First-principles data

Mg3SnN (Pm-3m) / r2SCAN meta-GGA / bulk modulus K: 81 GPa
MgHgSeS (No. 160) / r2SCAN+rVV10 / net magnetization: 0.00 Bohr magnetons per atom
Rb$_{2}$ZrF$_{5}$ (No. 123) / r2SCAN+rVV10 (remark: the magnetic order is undecided) / largest site-resolved magnetic moment: 0.40 μ_B / saturation magnetic polarisation J$_{s}$: 0.07 T
SrCuO2 (Cmcm) / r2SCAN+U / D$_{calc}$: 5.33 g/cc / E$_{hull}$ (compound itself excluded from the hull): -8 meV atom⁻¹ [observed: density = 5.32 g/cm³ (single crystal, X-ray density)]
VMo$_{3}$O$_{11}$F (No. 7) / r2SCAN meta-GGA / net magnetization: 0.00 Bohr magnetons per atom
Li$_{2}$ZnAl$_{2}$(CN$_{2}$)$_{5}$ (No. 20) / B3LYP / formation energy: -0.47 eV/atom
HgBeTe2 (Pna21), (010) surface / r2SCAN+rVV10 / ionisation energy: 5.32 eV
Li$_{2}$Cu$_{5}$Zn$_{5}$ (No. 25) / r2SCAN meta-GGA / atomic volume: 12.4 Å³/atom